We ran HSE06 on Sr3PF3 (Pm-3m, no. 221) and found that its calculated energy band gap is 2.64 eV.

We ran r2SCAN+U on Rb2CrBr4 (I4/mmm) and found that its calculated smallest direct gap is 2.74 eV.